formula  space group  case  theory  remark  result
La₂GeI₂  R3̄m  P substituting for Ge, substituted fraction x = 1/7  r2SCAN-L  doubtful: it includes the strain energy of another functional's geometry  substitution energy -3.04 eV
ScPt₅Zn₄ intermetallic  P4/mmm  (110) face, t_film = 8.2 Å  HSE06  -  theoretical band gap 0.00 eV
BaSr2Fe2PbO9  P-3m1  -  HSE06  -  net magnetic moment 0.53 μB per atom
yttrium cobalt silicide YCoSi  P4/nmm  -  PBEsol  -  density of states within about 0.2 eV of the Fermi level 0.975 states/eV per atom; shear modulus (Hill average) 56.48 GPa; Young's modulus (Hill average) 143.1 GPa; elastic constant C11 196.2 GPa; elastic constant C12 59.13 GPa; elastic constant C13 81.37 GPa
CaCdFe2Ge4O12  C2  -  PBEsol  -  formation energy -1.70 eV per atom
SiGe  P2₁  -  PBEsol  -  lattice constant a 5.781 Å; lattice constant b 5.777 Å; lattice constant c 6.824 Å; density 4.403 g/cm³; mean distance to the nearest neighbour 2.405 Å; β of the conventional cell 90.45 °
tantalum tin platinum sulfide TaSnPtS₆  P1  Nb substituting for Ta, substituted fraction x = 1/4  r²SCAN  doubtful: it includes the strain energy of another functional's geometry  substitution energy -0.50 eV
SnAl₂Sr₂BaO₉  P3̄m1  -  r²SCAN  -  formation energy -2.72 eV per atom
Zn₃Cd₂S₄Se  Imm2  -  PBEsol  -  formation energy -0.71 eV per atom
YGaN2  P3m1  Sr substituting for Y, 1 in 9  BEEF-vdW  -  theoretical gap between filled and empty levels 0.350 eV
BaTiPt intermetallic  P4/nmm  (100) face, t_film = 11.3 Å  HSE06  -  density of states within about 0.2 eV of the Fermi level 0.985 states/eV per atom
lanthanum scandium oxide La₃ScO₆  Amm2  -  MACE-MPA-0 (machine-learned potential)  -  formation energy -3.60 eV per atom
Au₈Ag intermetallic  I4/mmm  (110) face, t_film = 12.2 Å  MS0  doubtful: it includes the strain energy of another functional's geometry  surface energy 1.10 J/m²
magnesium iridium germanide MgIrGe  P6̄2m  In substituting for Ge (next to 3 Ir and 6 Mg), substituted fraction x = 1/9  r²SCAN  -  substitution energy 1.14 eV
hafnium tin platinum selenide HfSnPtSe₆  R3  2D sheet, layer count 3  r2SCAN+D3(BJ)  -  electron affinity 4.89 eV
NbCo5PtAl  Amm2  -  optPBE-vdW  -  net magnetic moment 0.54 μB per atom
MoWSSe₃  P2₁/m  2D sheet, number of layers: 1  PET-OMat-S+D3(BJ) (machine-learned potential)  -  formation energy -0.60 eV per atom
Zr₅In₃ intermetallic  P6₃/mcm  -  r²SCAN  -  density of states within about 0.4 eV of the Fermi level 0.968 states/eV per atom
Pd₈AgZn₂ intermetallic  C2/m  (100) face, t_film = 13.1 Å  PBEsol  -  work function 4.78 eV
francium lithium arsenide FrLi₂As  Pmmn  (010) face, t_film = 14.1 Å  TM  -  ionization potential 2.70 eV
cesium lead zinc sulfide Cs₂PbZn₂S₄  C2/m  Cl substituting for S (3-fold site), substituted fraction x = 1/12  MACE-MPA-0 (machine-learned potential)  -  substitution energy -0.21 eV
TaNiGa intermetallic  P6̄2m  -  PBEsol+DMFT  -  largest lasting moment of a d shell in the paramagnet 0.053 μB; largest instantaneous moment of a d shell 1.052 μB; mass enhancement of the quasiparticles 1.115
Sn₃Mg₄Ge₃O₁₆  P3m1  neutral O vacancy (next to 3 Ge and 1 Mg), simulation box of 26 atoms  PBEsol  -  theoretical widest gap near the Fermi level 2.092 eV; theoretical gap between filled and empty levels 2.092 eV
BaIn₃Bi intermetallic  -  (100)-cut slab, thickness of about 7 Å, with substitution of the outermost In by Al  SOGGA  -  work function 3.41 eV